First-principles data

Zr3Ta2AlC2(11-20) surface (P3m1), 7.9-Å-thick slab
functional: DFT-r2SCAN
DOS near EF (about ±0.2 eV): 0.659 states/eV per atom

FeCoPt2 (Cm), neutral Co vacancy, 36-atom cell
functional: DFT-r2SCAN
remark: doubtful: this method may have relaxed the cell to another structure than the given one
DOS near EF (about ±0.4 eV): 0.580 states/eV per atom
degree of spin polarisation around EF: -50.57 %
total spin magnetic moment of the cell: 51.48 μ_B
maximum local spin moment: 3.374 μ_B